First-principles data

film of In2O3(110) on GdAlO3(100) by r2SCAN+rVV10 => work of interfacial separation 1.91 J m⁻², shortest distance across the interface 2.09 Å, interface dipole potential step ΔV 0.07 eV
film of CuSe2(010) on Ta2O5(100) by r2SCAN+rVV10 => shortest distance across the interface 2.94 Å, interface dipole potential step ΔV -0.56 eV